Simulation summary

- Li4SnPbS4Se2 (Cm): PBEsol+D3 m_h* (harmonic average over directions) 0.659 mₑ
- Au3GeSb (P-1): DFT (r2SCAN) (remark: doubtful; without LO-TO splitting) highest Γ-point phonon frequency 189 cm-1
- TiAl2 (I4_1/amd): DFT (LDA) mean density of states in a window of roughly ±0.4 eV centred on E_F 0.468 states/eV per atom
- Pb2SnSe3 (Cmmm), (100) surface, 9.1 Å thin film: r2SCAN+rVV10 CBM depth below vacuum 3.70 eV
- Zr6GeBi2 (P-62m), (10-10) surface, 13.2 Å thin film: DFT (r2SCAN) mean density of states in a window of roughly ±0.2 eV centred on E_F 0.796 states/eV per atom
- RuPtP (F-43m), (110) surface, 15.7 Å thin film: DFT (LDA) (remark: doubtful) mean density of states in a window of roughly ±0.2 eV centred on E_F 0.523 states/eV per atom
- Ti3VTe8 (R-3m): HSEsol largest atomic spin magnetic moment 1.917 μB
- Sr2SnSb2 (P4/mbm): MS-B86bl (remark: doubtful: it includes the strain energy of another functional's geometry) ΔH_f -0.73 eV per atom